Calculated properties

## NiAsS in Pmn21
r2SCAN results
elastic constant (C11): 175 GPa
elastic constant (C12): 73.7 GPa
elastic constant (C13): 60.6 GPa
elastic constant (C22): 180 GPa
elastic constant (C23): 58.6 GPa
elastic constant (C33): 199 GPa

## rhombohedral KPrTe2 in R-3m
r²SCAN+rVV10 results
elastic constant (C11): 59.6 GPa
elastic constant (C12): 15.9 GPa
elastic constant (C13): 18.9 GPa
elastic constant (C33): 42.9 GPa
elastic constant (C44): 21.6 GPa
elastic constant (C14): 9.2 GPa

## monoclinic Mg4Ag3Zn2 in C2/m
r2SCAN results
elastic constant (C44): 24.1 GPa
elastic constant (C55): 23.2 GPa
elastic constant (C66): 41.5 GPa
elastic constant (C15): 25.2 GPa
elastic constant (C25): -24.5 GPa
elastic constant (C35): -0.7 GPa

## Pd3Te4 in Fd-3m
r²SCAN+rVV10 results
elastic constant (C11): 104 GPa
elastic constant (C12): 76.8 GPa
elastic constant (C44): 17.4 GPa

## triclinic CaCl2·4H2O in P-1
r²SCAN+rVV10 results
elastic constant (C11): 54.6 GPa
elastic constant (C12): 21.0 GPa
elastic constant (C13): 14.9 GPa
elastic constant (C22): 55.0 GPa
elastic constant (C23): 24.8 GPa
elastic constant (C33): 58.0 GPa

## GeSi2O6 in C2/c
r2SCAN results
elastic constant (C44): 25.6 GPa
elastic constant (C55): 29.3 GPa
elastic constant (C66): 49.0 GPa
elastic constant (C15): 8.9 GPa
elastic constant (C25): -7.6 GPa
elastic constant (C35): -9.6 GPa

## tetragonal LaYFe2Si2 in P4mm
r2SCAN results
elastic constant (C11): 143 GPa
elastic constant (C12): 33.0 GPa
elastic constant (C13): 58.8 GPa
elastic constant (C33): 83.7 GPa
elastic constant (C44): 35.7 GPa
elastic constant (C66): 68.2 GPa

## ScW2Mn9 in C2
r2SCAN results
elastic constant (C46): 3.1 GPa